## step SiH₄* + Cl* → SiH₃* + HCl* on Mo(110) with a preadsorbed Cl coverage of 8.9 nm⁻², 1.12 nm² cell
harmonic transition-state theory on RPBE//rev-vdW-DF2 results
remark: an adsorbed state may be short-lived; it may split as it lands; a lower path, on which other bonds change too, may exist; only an estimate, as no saddle converged
log10 of the forward rate constant in s⁻¹ (200 °C, per site at unit coverages): -16.0
log10 of the forward rate constant in s⁻¹ (300 °C, per site at unit coverages): -11.4
log10 of the forward rate constant in s⁻¹ (400 °C, per site at unit coverages): -8.2

## COOH* → CO* + OH* on Ru(101̄5)
harmonic transition-state theory on optB88-vdW//rev-vdW-DF2 results
remark: the same calculation in rev-vdW-DF2 missed its lab check on barriers
log10 of the forward rate constant in s⁻¹ (200 °C): 10.2
log10 of the forward rate constant in s⁻¹ (300 °C): 10.8
log10 of the forward rate constant in s⁻¹ (400 °C): 11.2
log10 of the backward rate constant in s⁻¹ (300 °C, per site at unit coverages): 0.2

## reaction Rh(Me-amd)(CO)2* + O* → Rh(CH3NC(CH3)NCH2)(CO)2* + OH* on Rh(111), Me-amd: N,N'-dimethylacetamidinate
harmonic transition-state theory on r2SCAN+rVV10//rev-vdW-DF2 results
remark: the same calculation in rev-vdW-DF2 missed its lab check on barriers; the slab's lower magnetic state isn't used
log10 of the forward rate constant in s⁻¹ (200 °C, per site at unit coverages): -1.3
log10 of the forward rate constant in s⁻¹ (300 °C, per site at unit coverages): 1.1
log10 of the forward rate constant in s⁻¹ (400 °C, per site at unit coverages): 2.8

## reaction CCHCH₂CHCCH₂CH₂CO* + O* → CCHCH₂CHCCHCH₂CO* + OH* on the Ir(111) surface
harmonic transition-state theory on rev-vdW-DF2 results
remark: this method missed its lab check on barriers
log10 of the forward rate constant in s⁻¹ (200 °C, per site at unit coverages): 0.6
log10 of the forward rate constant in s⁻¹ (300 °C, per site at unit coverages): 2.8
log10 of the forward rate constant in s⁻¹ (400 °C, per site at unit coverages): 4.3
log10 of the backward rate constant in s⁻¹ (300 °C, per site at unit coverages): 4.1